Computed values

Ni3Pt4Pd in I4/mmm, no. 139 was studied in GGA-PBEsol, where its bulk modulus K equals 246 GPa. Within CHGNet 0.3.0 (machine-learned potential), SnVO4 in Pmc21, no. 26 is found to have a bulk modulus K of 70 GPa. Within MACE-MPA-0 (machine-learned potential), RuMnSi2 in P21, no. 4 is found to have a bulk modulus K of 189 GPa. Fe2PtNiN in P4/mmm (at 10 GPa) was studied in SevenNet-0 (machine-learned potential), where its bulk modulus K equals 185 GPa. ScPdNiGa in F-43m was studied in GGA-PBEsol, where its bulk modulus K equals 146 GPa. Pd3Si in Pm-3m, no. 221 (in the Ni3Si lattice) was studied in r²SCAN, where its bulk modulus K equals 776 GPa. Within r²SCAN, HfTi3O in Pm-3m, no. 221 is found to have a bulk modulus K of 150 GPa. Cr2IrSbO8 in Cmmm, no. 65 was studied in MACE-MPA-0 (machine-learned potential), where its bulk modulus K equals 198 GPa. Within PET-OMat-S (machine-learned potential), Hf2BiKO6 in Amm2, no. 38 is found to have a bulk modulus K of 136 GPa. Within GGA-PBEsol, Lu2TeS in R-3m is found to have a bulk modulus K of 87 GPa. Within PET-OMat-S+D3(BJ) (machine-learned potential), Ga5In2Sb7 in R3m, no. 160 is found to have a bulk modulus K of 47 GPa. SnPt6Ta in P4/mmm, no. 123 was studied in GGA-PBEsol, where its bulk modulus K equals 246 GPa. Within GGA-PBEsol, Ru3Zr3GeSi2 in P-62m, no. 189 is found to have a bulk modulus K of 204 GPa. BiZr5 in Cmmm, no. 65 was studied in GGA-PBEsol, where its bulk modulus K equals 99 GPa. Within r²SCAN, V3Pd2Pt in P4/mmm is found to have a bulk modulus K of 230 GPa. Within GGA-PBEsol, CdMgO2 in P4/nmm, no. 129 is found to have a bulk modulus K of 147 GPa. Within SevenNet-l3i5+D3(BJ) (machine-learned potential), Ag2BaGeSSe3 in P1, no. 1 is found to have a bulk modulus K of 38 GPa. Sc4Te3Se in Pm-3m (Imma order with 50% unlike pairs) was studied in PET-MAD-S 1.6 (machine-learned potential), where its bulk modulus K equals 71 GPa. Within PET-OMat-S (machine-learned potential), UPt4Ag in F-43m is found to have a bulk modulus K of 178 GPa. Within r²SCAN+D3(BJ), VS2H in R3m, no. 160 (in the NbS2H lattice) is found to have a bulk modulus K of 27 GPa. Within MACE-MPA-0 (machine-learned potential), Ti4IrAl5 in P4/mmm is found to have a bulk modulus K of 135 GPa. TiTa2W4 in C2/m was studied in PET-OMAD-S (machine-learned potential), where its bulk modulus K equals 218 GPa. Within PET-OMAD-S (machine-learned potential), Cd4SSeTe2 in Cmmm, no. 65 is found to have a bulk modulus K of 63 GPa. Within PET-OMat-S (machine-learned potential), SnSi4C5 in R3m, no. 160 is found to have a bulk modulus K of 179 GPa. Pb2ZnCa4 in R-3m, no. 166 (in the Ca4HgPb2 lattice) was studied in N12, where its bulk modulus K equals 27 GPa. Within r²SCAN, Y2GeC in P63/mmc, no. 194 is found to have a bulk modulus K of 89 GPa. Within r²SCAN, RhCoHgAl in F-43m (on the lattice of RhCoZnAl) is found to have a bulk modulus K of 337 GPa. PdGeS in Pca21, no. 29 was studied in PET-MAD-S 1.6 (machine-learned potential), where its bulk modulus K equals 115 GPa. Within Stillinger-Weber (force field), Cd4HgS5 in I-4, no. 82 is found to have a bulk modulus K of 62 GPa. In2Ag6Cu3 in C2/m, no. 12 (in the Au3Ag6In2 lattice) was studied in r²SCAN, where its bulk modulus K equals 60 GPa. Within SevenNet-l3i5 (machine-learned potential), Co5Pt2Fe3 in P4/mmm, no. 123 is found to have a bulk modulus K of 204 GPa. Within GGA-PBEsol, Al2AsSb in R3m is found to have a bulk modulus K of 61 GPa.